Computed values

Fe2Pd9Sn (P4/mmm) | r²SCAN | resistivity × MFP, worst axis: 18.8 ×10⁻¹⁶ Ω m² | current spin polarization: 62 %
MgPt5Ga (P4/mmm) | r²SCAN | resistivity × MFP, worst axis: 9.39 ×10⁻¹⁶ Ω m²
DyZnAl (P63/mmc) | r²SCAN | resistivity × MFP, worst axis: 17.6 ×10⁻¹⁶ Ω m²
Ti3V3Ir2 (Pmm2) | r²SCAN | resistivity × MFP, worst axis: 20.0 ×10⁻¹⁶ Ω m²